Compound & Space group & Method & Result \\
\hline
barium strontium tungsten oxide Ba2SrWO6 & R-3 & HSE06 & volume 15.8 Å³ per atom \\
BrNSi & Pca21 & rev-vdW-DF2 & magnetic moment 0.00 μB per atom \\